Calculated properties

gas-phase dissociative ionization e⁻ + Sb(NHMe)3 → Sb(NHMe)2 + NHMe⁺ (rearranged) + 2 e⁻; B2GP-PLYP-D3(BJ)//ωB97X-D3(BJ) (remark: not checked against measurements); reaction threshold energy from thermochemistry at 0 K 8.56 eV
dissociative ionization of gaseous SbCl2(NiPr2) into SbCl(NiPr2) + Cl⁺ + 2 e⁻ by electron impact; B2GP-PLYP-D3(BJ)//ωB97X-D3(BJ) (remark: not checked against measurements); reaction threshold energy from thermochemistry at 0 K 16.39 eV
gas-phase ion-pair formation e⁻ + Si(NMe2)(OEt) → Si(OEt)⁻ + NMe2⁺ (rearranged) + e⁻; B2GP-PLYP-D3(BJ)//ωB97X-D3(BJ) (remark: not checked against measurements); reaction threshold energy from thermochemistry at 0 K 9.31 eV
gas-phase dissociative electron attachment e⁻ + HfCl2(OMe)2 → HfCl(OMe)2 + Cl⁻; CCSD(T)//ωB97X-D3(BJ) (remark: not checked against measurements); reaction threshold energy from thermochemistry at 0 K 1.80 eV
the gas-phase dissociative ionization e⁻ + AlCl2(hmds) → AlCl(hmds)⁺ (rearranged) + Cl + 2 e⁻, hmds: bis(trimethylsilyl)amido; B2GP-PLYP-D3(BJ)//ωB97X-D3(BJ) (remark: not checked against measurements); reaction threshold energy from thermochemistry at 0 K 11.04 eV
gas-phase dissociative electron attachment e⁻ + SePhCl → SeCl + Ph⁻; r2SCAN-D4//ωB97X-D3(BJ) (remark: not checked against measurements); reaction threshold energy from thermochemistry at 0 K 2.06 eV
gas-phase reaction TiCl4(pyridine) + e⁻ → TiCl4⁻ + pyridine⁺ + e⁻, py: pyridine; B2GP-PLYP-D3(BJ)//ωB97X-D3(BJ) (remark: not checked against measurements); reaction threshold energy from thermochemistry at 0 K 7.22 eV
gas-phase ion-pair formation e⁻ + IrCp(vtms)(CO) → IrCp(CO)⁻ + SiMe3(vinyl)⁺ + e⁻, vtms: vinyltrimethylsilane; B2GP-PLYP-D3(BJ)//ωB97X-D3(BJ) (remark: not checked against measurements); reaction threshold energy from thermochemistry at 0 K 10.39 eV
dissociative electron attachment to gas-phase Co(CF3)(CO)4 forming CF3⁻ and Co(CO)4; PBE0-D3(BJ)//ωB97X-D3(BJ) (remark: not checked against measurements; the double hybrid and the other functionals disagree); reaction threshold energy from thermochemistry at 0 K 0.40 eV
gas-phase dissociative ionization e⁻ + Mg(iPr)2 → Mg(iPr) + iPr⁺ + 2 e⁻; r2SCAN-D4//ωB97X-D3(BJ) (remark: not checked against measurements); reaction threshold energy from thermochemistry at 0 K 9.15 eV
gas-phase ion-pair formation e⁻ + LaH(OEt)2 → La(OEt)2⁺ + H⁻ + e⁻; ωB97M-V//ωB97X-D3(BJ) (remark: not checked against measurements); reaction threshold energy from thermochemistry at 0 K 6.79 eV
gas-phase dissociative ionization e⁻ + BMe2(dmae) → BMe2⁺ + dmae + 2 e⁻, dmae: 2-dimethylaminoethoxo; CCSD(T)//ωB97X-D3(BJ) (remark: not checked against measurements); reaction threshold energy from thermochemistry at 0 K 12.17 eV
electron-impact ionization of gaseous GaCl2(hmds) with loss of the hmds ligand as a neutral, giving GaCl2⁺ and 2 outgoing electrons, hmds: bis(trimethylsilyl)amido; PBE0-D3(BJ)//ωB97X-D3(BJ) (remark: not checked against measurements); reaction threshold energy from thermochemistry at 0 K 12.00 eV
gas-phase dissociative electron attachment e⁻ + ScH(NMe2)2 → ScH(NMe2)⁻ + NMe2; r2SCAN-D4//ωB97X-D3(BJ) (remark: not checked against measurements); reaction threshold energy from thermochemistry at 0 K 3.02 eV
gas-phase ion-pair formation e⁻ + CoCp(CO)(CNMe) → CoCp(CO)⁺ + CNMe⁻ (as loosely held pieces) + e⁻, CNMe: methyl isocyanide; r2SCAN-D4//ωB97X-D3(BJ) (remark: not checked against measurements; the double hybrid and the other functionals disagree; a ground state's spin is unsure); reaction threshold energy from thermochemistry at 0 K 9.56 eV
the gas-phase dissociative electron attachment e⁻ + Y(SMe)3 → Y(SMe)2 + SMe⁻; CCSD(T)//ωB97X-D3(BJ) (remark: not checked against measurements); reaction threshold energy from thermochemistry at 0 K 2.07 eV
gas-phase dissociative ionization e⁻ + InMe2(NMe2) → InMe2 + NMe2⁺ (rearranged) + 2 e⁻; B2GP-PLYP-D3(BJ)//ωB97X-D3(BJ) (remark: not checked against measurements); reaction threshold energy from thermochemistry at 0 K 8.46 eV
gas-phase dissociative ionization e⁻ + GaCl2(iPr-amd) → GaCl2 + iPr-amd⁺ (rearranged) + 2 e⁻, iPr-amd: N,N'-diisopropylacetamidinato; PBE0-D3(BJ)//ωB97X-D3(BJ) (remark: not checked against measurements); reaction threshold energy from thermochemistry at 0 K 9.75 eV
gas-phase DEA reaction WCl5(OH) + e⁻ → WCl4(OH) + Cl⁻; CCSD(T)//ωB97X-D3(BJ) (remark: not checked against measurements; some of this molecule's thresholds have a large triples correction); reaction threshold energy from thermochemistry at 0 K -1.45 eV
gas-phase dissociative electron attachment e⁻ + MnCp(C2Me2)(CO) → Mn(C2Me2)(CO)⁻ + Cp, C2Me2: 2-butyne; ωB97M-V//ωB97X-D3(BJ) (remark: not checked against measurements; a ground state's spin is unsure; spin-contaminated); reaction threshold energy from thermochemistry at 0 K 2.32 eV
gas-phase dissociative electron attachment e⁻ + MgCp2(OH2) → MgCp(OH2)⁻ (as loosely held pieces) + Cp; r2SCAN-D4//ωB97X-D3(BJ) (remark: not checked against measurements); reaction threshold energy from thermochemistry at 0 K 2.51 eV
the gas-phase dissociative ionization e⁻ + Mn(SiH3)(CO)4 → Mn(CO)4 + SiH3⁺ + 2 e⁻; B2GP-PLYP-D3(BJ)//ωB97X-D3(BJ) (remark: not checked against measurements; a ground state's spin is unsure; spin-contaminated); reaction threshold energy from thermochemistry at 0 K 11.04 eV
the gas-phase dissociative ionization e⁻ + Mg(EtCp)F → Mg(EtCp)⁺ + F + 2 e⁻; PBE0-D3(BJ)//ωB97X-D3(BJ) (remark: not checked against measurements); reaction threshold energy from thermochemistry at 0 K 12.31 eV
the gas-phase dissociative electron attachment e⁻ + SiF3(OSiMe3) → SiF3 + OSiMe3⁻; CCSD(T)//ωB97X-D3(BJ) (remark: not checked against measurements); reaction threshold energy from thermochemistry at 0 K 3.34 eV
the gas-phase ion-pair formation e⁻ + NbF5(PMe3) → NbF5⁻ + PMe3⁺ + e⁻; r2SCAN-D4//ωB97X-D3(BJ) (remark: not checked against measurements); reaction threshold energy from thermochemistry at 0 K 7.12 eV
gas-phase ion-pair process e⁻ + Pd(O2CH)2 → Pd(O2CH)⁺ + O2CH⁻ + e⁻; CCSD(T)//ωB97X-D3(BJ) (remark: not checked against measurements; spin-contaminated); reaction threshold energy from thermochemistry at 0 K 9.06 eV
gas-phase ion-pair process e⁻ + WCl4(OH) → WCl4⁺ + OH⁻ + e⁻; CCSD(T)//ωB97X-D3(BJ) (remark: not checked against measurements); reaction threshold energy from thermochemistry at 0 K 9.89 eV
the gas-phase dissociative electron attachment e⁻ + SbMe2(NEtMe) → SbMe(NEtMe)⁻ + CH3; B2GP-PLYP-D3(BJ)//ωB97X-D3(BJ) (remark: not checked against measurements); reaction threshold energy from thermochemistry at 0 K 1.51 eV
gas-phase dissociative electron attachment e⁻ + Pt(OH)(dmap) → Pt(OH) + dmap⁻, dmap: 1-dimethylamino-2-propoxo; PBE0-D3(BJ)//ωB97X-D3(BJ) (remark: not checked against measurements); reaction threshold energy from thermochemistry at 0 K 2.32 eV